r²SCAN+U run on Na6Cu3Ti2SnO12 (space group C2/m) finished: atomic volume = 11 Å3/atom